{"formula": "trigonal thallium manganese cobalt iodide Tl2MnCoI6", "sg": "P-3m1", "xc": "PET-OMat-S (machine-learned potential)", "formation energy [eV per atom]": -0.5}
{"formula": "monoclinic hafnium titanium vanadium nitride HfTiVN3", "sg": "C2/c", "xc": "LAK", "remark": "doubtful: it includes the strain energy of another functional's geometry", "formation energy [eV per atom]": -1.6}
{"formula": "Cu6B2C3O3", "sg": "Pmm2", "xc": "optB86b-vdW", "remark": "doubtful: it includes the strain energy of another functional's geometry", "formation energy [eV per atom]": 0.1}
{"formula": "rhombohedral Sc2PbB2O7", "sg": "R32", "xc": "vdW-DF-cx", "remark": "doubtful: it includes the strain energy of another functional's geometry", "formation energy [eV per atom]": -2.7}